Simulation summary

compound & symmetry & case & method & remark & result \\
\hline
Mg on Ga's site with added H near the interface of amorphous Al2O3 on amorphous InGaZnO4 & - & 2.3 Å into the amorphous InGaZnO4 from interface 1 & DFT-HSE06 & one site in one model; shallow levels aren't counted; includes a wider rearrangement of the stack & stable charge with the Fermi level at the VBM of amorphous InGaZnO4 2 e; stable charge with the Fermi level at the CBM of amorphous InGaZnO4 0.00 e \\
H* + Nb(CH$_3$)$_2$* → CH$_4$* + Nb(CH$_3$)* on Si-terminated NbSi$_2$(10$\bar{1}$2) & - & - & optB88-vdW//rev-vdW-DF2 & the same calculation in rev-vdW-DF2 missed its lab check; a bond is so stretched that an adsorbate may be little more than its pieces; the surface itself rearranges; the saddle is only one stage's, and another may be higher; the path may not begin at the reactant's pose; DFT didn't follow the whole path & activation barrier from the separately adsorbed reactants 0.84 eV \\
*NH$_2$NH → *NH$_2$N + *H over Rh(211) & - & - & RPBE//rev-vdW-DF2 & not checked against measurements & reaction energy (each species adsorbed separately) -0.10 eV \\
model native oxide of W: a-WO$_3$, 4.1 OH nm⁻² & - & reaction MoCl5 → MoCl4* + Cl* at a full inhibitor layer of bis(dimethylamino)dimethylsilane (bound by SiMe2(NMe2)2 + 2 H* → SiC4H13N* + C2H7N; 2.0 per nm²), 1.46 nm² supercell & HSE06-D3(BJ)//r2SCAN+rVV10 & not checked against measurements; a product has no bond to the surface, and might desorb; one patch of a glass that a learned potential made; other bonds change too; the reference layer relaxed to a lower form & reaction energy (from the separated reactants to the adsorbed products) -1.50 eV \\
P42/nmc ZrO$_2$ containing 6.25 cation% Sn and non-compensating O vacancies on 3.12% of the O sublattice & - & cell and ions relaxed to zero stress, single Zr$_{30}$Sn$_2$O$_{62}$ SQS cell & DFT-PBEsol & not checked against measurements & shortest edge of the pseudocubic cell 5.079 Å; middle edge of the pseudocubic cell 5.081 Å; longest edge of the pseudocubic cell 5.187 Å \\
clean (110)-oriented RuAl surface & - & C atom (bonded to 3 H and Al; one of 2 alike) of intact adsorbed AlHMe2, 1.00 nm⁻² coverage & RPBE ΔSCF on r2SCAN+rVV10 geometries & its lab check passed, but had no case like this; partly dissociated, with a bond stretched by over 18%; at best metastable, as a reacted form is lower & core-level C 1s binding energy (from the Fermi level, calibrated to one measured line) 282.66 eV \\
beta-Si$_3$N$_4$ & - & vacancy-H pair ($\mathrm{v_{N}}$–$\mathrm{H_{i}}$), charge -3, spin 1/2, on the N site with 3 Si at a mean 1.74 Å, about Cs symmetry, nucleus: Si with 4 N at 1.71 to 1.75 Å, 5.01 Å from the atom with the most spin, mean of 2 alike & r2SCAN on HSE06 geometries & - & net spin on the atom (in its Voronoi cell) 0.015 electrons \\
methylated a-SiO$_2$ representing SiOCH, with surface densities of 2.8 nm⁻² for Si-CH$_3$ and 1.4 nm⁻² for OH & - & reaction O-[C3H9Si]* + SiH2I2 → O-SiH2I* + [C3H9Si]I at a full inhibitor layer of (dimethylamino)trimethylsilane (bound by SiMe3(NMe2) + H* → SiC3H9* + C2H7N; 0.7 per nm²), supercell area 1.45 nm², p$_{gas}$ = 10 Pa & transition-state theory on r2SCAN+rVV10 & not checked against measurements; one patch of a glass that a learned potential made; the slab may have a lower form; with estimated vibrations & log10 of the net rate per site in s⁻¹, ignoring competing reactions (250 °C) -19.1; log10 of the net rate per site in s⁻¹, ignoring competing reactions (400 °C) -15.1; log10 of the net rate per site in s⁻¹, ignoring competing reactions (550 °C) -12.5 \\
a-InGaZnO (In:Ga:Zn = 4:1:1) & - & 102 O atoms, non-defective cell, melt-quench realization 2 & HSE06 on r2SCAN geometries & such values missed their lab check; a learned potential made the glass & mean size of the quadrupole coupling C_Q of ¹⁷O (over all) 3.55 MHz; mean size of the quadrupole coupling C_Q of ¹⁷O (over the 42 bonded to 3 metals) 4.99 MHz; mean size of the quadrupole coupling C_Q of ¹⁷O (over the 60 bonded to 4 metals) 2.55 MHz \\
MoH2Cp2 adsorbed on Mo(110) precovered with 4.6 H per nm² & - & surface cell area 1.75 nm² & RPBE//rev-vdW-DF2 & the same calculation in rev-vdW-DF2 missed its lab check on clean surfaces & adsorption energy (negative if bound) -2.25 eV \\
C & Fd$\bar{3}$m & C-C pair ($\mathrm{C_{i}}$–$\mathrm{C_{i}}$), charge +1, spin 1/2, about C2h symmetry, nucleus: C with 4 C at 1.33 to 1.54 Å, 1.33 Å from the atom with the most spin, mean of 4 alike & DD-PBE0 on HSE06 geometries & - & isotropic ¹³C hyperfine coupling a -10.2 MHz; axial ¹³C hyperfine coupling b (A∥ = a + 2b) -2.15 MHz; net spin on the atom (in its Voronoi cell) 0.010 electrons \\
amorphous Al2O3 with 7.2 OH per nm² & - & reaction [C2H5O]* + Ru(tmm)(CO)3 → [C2H5O]Ru(tmm)(CO)2* + CO (Ru(tmm)(CO)3 = tricarbonyl(trimethylenemethane)ruthenium) at a full inhibitor layer of ethanol (bound by EtOH + OH* → C2H5O* + H2O; 5.4 per nm²), less one molecule per cell,, 1.11 nm² cell & ωB97M-V//r2SCAN+rVV10 & not checked against measurements; a spectator ligand has slipped on or left its metal; from a constrained structure, not a true saddle; one patch of a glass that a learned potential made; the slab has a lower form; the true top may be higher & transition-state energy (relative to the separated reactants) 1.45 eV; activation barrier (from the adsorbed state) 2.23 eV \\
clean (0001) surface of ruthenium & - & reaction MoO2Cl2 → MoOCl2* + O* at a full inhibitor layer of acetic acid (bound by AcOH → C2H3O2* + ½ H2; 7.6 per nm²), less one molecule per cell,, 1.57 nm² supercell & r2SCAN+rVV10 & not checked against measurements & reaction energy (from the separated reactants to the adsorbed products) -0.52 eV \\
Mn at the Σ5 (210)[001] symmetric tilt grain boundary in fcc Ir & - & substituting for Ir, 3.03 solute atoms per nm² & r2SCAN + Landauer transport & this method missed its lab check on pure metals' clean boundaries; what a magnetic solute adds depends strongly on the functional; may not be converged & specific resistance added to the clean boundary's 0.139 fΩ m²; specific resistance 0.594 fΩ m²; mean electron reflection probability 54.9 %; Landauer conductance per area 0.9234 ×10¹⁵ S/m² \\
amorphous In-Ga-Zn oxide (In:Ga:Zn = 2:1:1) & - & O atom (neighbours In at 2.05 Å (which has 5 O), In at 2.14 Å (6 O), In at 2.20 Å (6 O)), defect-free, quenched sample 1, 1 eV broadening, energy scale calibrated to ZnO's measured peak & LAK with a full core hole on r2SCAN geometries & not checked against measurements; a learned potential made the glass & peak cross-section of the O K-edge absorption (1st of 3 peaks) 1.16 Mb; peak cross-section of the O K-edge absorption (2nd of 3 peaks) 0.64 Mb; peak cross-section of the O K-edge absorption (3rd of 3 peaks) 0.39 Mb \\
Si & Fd$\bar{3}$m & Si primary knock-on atom (PKA), struck atom bonded to 4 Si, 18.8 eV transferred, single event, 144 atoms per cell, 0 K, initial momentum along [-0.49 -1 -0.87], 56° off the direction to a bonded atom, Si lying 3.6 Å downrange at a lateral offset of 1.4 Å & r2SCAN molecular dynamics & - & distance of the struck atom from its site (at 37.6 fs) 3.42 Å; distance of the struck atom from its site (at 55.45 fs) 4.60 Å; distance of the struck atom from its site (at 81.89 fs) 5.50 Å; distance of the struck atom from its site (at 122.86 fs) 5.40 Å \\